Computed values

Crystal & Symmetry & Functional & Remark & Enthalpy of mixing ΔH_mix from the C2/m end members InAlS2 and InAlSe2 [meV per atom] \\
\hline
In2Al2Se3S & Cm & LDA & doubtful: it includes the strain energy of another functional's geometry & 6.991 \\